The (110) surface of Sc5Ag4Al [P4/mmm] (7.2 Å film) was studied in GGA-PBEsol, where its theoretical VBM–CBM gap equals 0.00 eV.